First-principles data

## Ti2AuIn (P4/mmm)
DFT-r2SCAN results
heat of formation: -0.36 eV/atom